Simulation summary

Crystal  Space group  Case  Functional  Remark  Result
Y3RhPd2In2Sn  Cm  neutral Sn-on-In antisite, 27-atom cell  MGGAC  -  D(E) averaged from about 0.4 eV below to about 0.4 eV above EF 0.581 states/eV per atom
Ba4Au5Ge3  Cm  neutral Ge vacancy (next to 3 Au), 36-atom cell  optB88-vdW  -  D(E) averaged from about 0.4 eV below to about 0.4 eV above EF 0.423 states/eV per atom
ScAl2  P63/mmc  yttrium at the scandium position, 1 in 12  LDA  -  D(E) averaged from about 0.4 eV below to about 0.4 eV above EF 0.613 states/eV per atom
SrScAg2  P4/mmm  -  r²SCAN  -  D(E) averaged from about 0.4 eV below to about 0.4 eV above EF 0.768 states/eV per atom
τ-manganese aluminum  -  antimony at the manganese position, 1 in 16  HSE06  -  D(E) averaged from about 0.4 eV below to about 0.4 eV above EF 0.394 states/eV per atom; spin polarization near the Fermi level -23.77 %; net spin magnetic moment per cell 55.92 μ_B; maximum local spin moment 4.131 μ_B
CoPtNi3Al5  P4mm  -  rev-vdW-DF2  -  D(E) averaged from about 0.4 eV below to about 0.4 eV above EF 0.461 states/eV per atom
In4Ga3AlSe8  P-42m  neutral gallium vacancy (site 3 of 3), 32-atom cell  r²SCAN  -  D(E) averaged from about 0.4 eV below to about 0.4 eV above EF 0.383 states/eV per atom
Ru3Ir2  P-6m2  -  LDA  -  D(E) averaged from about 0.4 eV below to about 0.4 eV above EF 0.864 states/eV per atom
Fe2Pt  Fd-3m  -  OFR2  -  D(E) averaged from about 0.4 eV below to about 0.4 eV above EF 0.680 states/eV per atom; spin polarization near the Fermi level -11.33 %; maximum local spin moment 2.635 μ_B
Ba6AgN  R-3  neutral carbon interstitial defect, 32-atom cell  GAM  -  D(E) averaged from about 0.4 eV below to about 0.4 eV above EF 1.137 states/eV per atom
La3Pd4Ge4  C2/m  -  SCAN+rVV10  -  D(E) averaged from about 0.4 eV below to about 0.4 eV above EF 0.619 states/eV per atom
V7Ru  Im-3m  -  r2SCAN+rVV10  -  D(E) averaged from about 0.4 eV below to about 0.4 eV above EF 1.264 states/eV per atom
Pd12CuIn3  P4/mmm  -  LDA  -  D(E) averaged from about 0.4 eV below to about 0.4 eV above EF 0.812 states/eV per atom
Ba2Au3Zn4Ge  P-4m2  neutral interstitial gold, 30-atom cell  BEEF-vdW  -  D(E) averaged from about 0.4 eV below to about 0.4 eV above EF 0.432 states/eV per atom
SrRh4Si3  P4/mmm  neutral rhodium vacancy, 32-atom cell  r²SCAN  -  D(E) averaged from about 0.4 eV below to about 0.4 eV above EF 0.371 states/eV per atom
CaV3Sb4  Fmmm  -  r2SCAN+SOC  -  D(E) averaged from about 0.4 eV below to about 0.4 eV above EF 0.752 states/eV per atom
TaV5Nb  P-1  -  r2SCAN+SOC  -  D(E) averaged from about 0.4 eV below to about 0.4 eV above EF 1.458 states/eV per atom
Y2Pt9Ag  P4/mmm  neutral platinum vacancy (site 4 of 4), 24-atom cell  r²SCAN  -  D(E) averaged from about 0.4 eV below to about 0.4 eV above EF 0.724 states/eV per atom
Pt2STe3  C2/m  -  r2SCAN+D3(BJ)  -  D(E) averaged from about 0.4 eV below to about 0.4 eV above EF 0.234 states/eV per atom
Zr6VSb2  P-62m  -  HSE06  -  D(E) averaged from about 0.4 eV below to about 0.4 eV above EF 0.611 states/eV per atom
L12 TiPt3  Pm-3m  Fe substituting for Ti, 1 in 8  r²SCAN  doubtful  D(E) averaged from about 0.4 eV below to about 0.4 eV above EF 0.524 states/eV per atom
FePt  Pmma  neutral Pt vacancy, 32-atom cell  r2SCAN+rVV10  -  D(E) averaged from about 0.4 eV below to about 0.4 eV above EF 0.728 states/eV per atom; net spin magnetic moment per cell 0.018 μ_B; maximum local spin moment 3.296 μ_B
β-molybdenum diboride  -  vanadium at the molybdenum position, 1 in 8  BEEF-vdW  -  D(E) averaged from about 0.4 eV below to about 0.4 eV above EF 0.319 states/eV per atom
WTiMo2Te8  P-6m2  -  optB86b-vdW  -  D(E) averaged from about 0.4 eV below to about 0.4 eV above EF 0.298 states/eV per atom